First-principles data

Q: What does a dielectric-dependent hybrid + SOC give for KTaO3/AgNbO3 on KTa0.75Nb0.25O3(001)?
A: The valence band offset Ev(KTaO3) − Ev(AgNbO3) is -0.853 eV, the calculated Eg(KTaO3) is 3.772 eV and the calculated Eg(AgNbO3) is 2.241 eV.

Q: What does r²SCAN+rVV10 with HSE06 band edges give for I41/amd Sn(110) on R-3m ScAlCO(01-12) (remark: this method failed a lab check: a barrier's change between two metals on one substrate)?
A: The n-type Schottky barrier is 0.61 eV and the p-type Schottky barrier is 0.56 eV.

Q: What does r²SCAN with HSE06 band edges give for ScNiSi on β-Ga2O3(001) (remark: this method failed its lab check)?
A: The n-type Schottky barrier is -0.16 eV and the p-type Schottky barrier is 4.34 eV.

Task: estimate the r²SCAN+rVV10 result for ZnV2O6(10-1) covered by Rb2PtC2(11-20).
Answer: work per unit area to separate the interface into two free surfaces 0.87 J/m^2, minimum interfacial distance 2.45 Å and interface dipole potential -2.65 eV

Task: estimate the r²SCAN with HSE06 band edges result for Ni3Lu in contact with a-HfO2 (remark: a learned potential made the glass; doubtful).
Answer: p-type Schottky barrier 4.111 eV

Q: What does DFT-r2SCAN give for TaB2 on 6H-SiC(000-1)?
A: The interface energy E_int is 1.39 J/m^2.

Task: estimate the r²SCAN+rVV10 result for Pt(111) on ScN(001) (rock salt structure).
Answer: separation between the metal and substrate slabs 2.26 Å

Q: What does r²SCAN+rVV10 give for CuAu(101) deposited on diamond-structured C(001) (remark: this method failed its lab check)?
A: The reversible work per unit area to separate the interface into two free surfaces is 2.68 J/m^2, the W_adh (upper limit 2 × metal surface energy) is 2.68 J/m^2 and the contact angle θ is 25 °.

Q: What does r²SCAN with HSE06 band edges give for PdSi on Si(111), with segregated S (remark: this method failed its lab check)?
A: The n-type Schottky barrier is 0.73 eV and the p-type Schottky barrier is 0.39 eV.

Task: estimate the DFT-r2SCAN result for ZrNi on diamond(100).
Answer: interface energy E_int 2.18 J/m^2

Q: What does r²SCAN+rVV10 give for LaYO3(001) covered by MoSi2(101) (remark: this method failed a lab check: work of separation)?
A: The work per unit area to separate the interface into two free surfaces is 1.78 J/m^2.

Q: What does r²SCAN+rVV10 give for PtS2(0001) covered by CdCN2(11-20)?
A: The work per unit area to separate the interface into two free surfaces is 0.40 J/m^2, the minimum interfacial distance is 2.79 Å and the interface dipole potential is -0.06 eV.